At the vdW-DF2 level, BCl$_3$ on the bare nickel (111) surface (not dissociated, surface concentration 1.20E14 cm-2) (remark: at best metastable, as a reacted form is lower in r2SCAN+rVV10) shows a shortest bond from adsorbate B to surface Ni of 2.06 angstrom.